Q: What does r2SCAN+rVV10 give for Ge₃₄S₃₆Te₃₀ glass (remark: a learned potential made the glass)?
A: The harmonic heat capacity (500 K) is 0.325 J/(g K) and the harmonic heat capacity (600 K) is 0.328 J/(g K).

Q: What does r2SCAN+rVV10 give for Si₀.₇₁La₀.₁₈B₀.₁₁O₁.₁₉₃N₀.₄₄₁ glass (remark: a learned potential made the glass)?
A: The harmonic heat capacity (100 K) is 0.207 J/(g K), the harmonic heat capacity (150 K) is 0.320 J/(g K), the harmonic heat capacity (200 K) is 0.415 J/(g K), the harmonic heat capacity (250 K) is 0.496 J/(g K), the harmonic heat capacity (300 K) is 0.563 J/(g K) and the harmonic heat capacity (400 K) is 0.664 J/(g K).

Q: What does r2SCAN+rVV10 give for amorphous As7Sb7Te86 (remark: a learned potential made the glass)?
A: The harmonic heat capacity (100 K) is 0.172 J/(g K), the harmonic heat capacity (150 K) is 0.187 J/(g K), the harmonic heat capacity (200 K) is 0.193 J/(g K), the harmonic heat capacity (250 K) is 0.196 J/(g K), the harmonic heat capacity (300 K) is 0.198 J/(g K) and the harmonic heat capacity (400 K) is 0.200 J/(g K).

Task: estimate the r2SCAN+rVV10 result for 89Al₂O₃-11Nb₂O₅ glass (mol%) (remark: a learned potential made the glass).
Answer: harmonic heat capacity (500 K) 0.908 J/(g K) and harmonic heat capacity (600 K) 0.956 J/(g K)

Task: estimate the r2SCAN meta-GGA result for non-crystalline Nb₃₀Cu₂₀Ni₂₀Ti₁₅Zr₁₅ (remark: a learned potential made the glass).
Answer: harmonic heat capacity (100 K) 0.220 J/(g K), harmonic heat capacity (150 K) 0.275 J/(g K), harmonic heat capacity (200 K) 0.301 J/(g K), harmonic heat capacity (250 K) 0.314 J/(g K), harmonic heat capacity (300 K) 0.322 J/(g K) and harmonic heat capacity (400 K) 0.330 J/(g K)

Task: estimate the r2SCAN+rVV10 result for amorphous Si55La36Mg9 oxide (remark: a learned potential made the glass).
Answer: harmonic heat capacity (500 K) 0.602 J/(g K) and harmonic heat capacity (600 K) 0.631 J/(g K)

Task: estimate the r2SCAN+rVV10 result for Si₀.₄₃Y₀.₂₆Al₀.₂₄B₀.₀₇O₁.₂₄₇N₀.₃₁₂ glass (remark: a learned potential made the glass).
Answer: harmonic heat capacity (500 K) 0.782 J/(g K) and harmonic heat capacity (600 K) 0.826 J/(g K)

Q: What does r2SCAN meta-GGA give for non-crystalline Fe₅₀Co₄₀B₁₀ (remark: a learned potential made the glass; some cells are partly ordered)?
A: The harmonic heat capacity (100 K) is 0.235 J/(g K), the harmonic heat capacity (150 K) is 0.325 J/(g K), the harmonic heat capacity (200 K) is 0.375 J/(g K), the harmonic heat capacity (250 K) is 0.405 J/(g K), the harmonic heat capacity (300 K) is 0.423 J/(g K) and the harmonic heat capacity (400 K) is 0.444 J/(g K).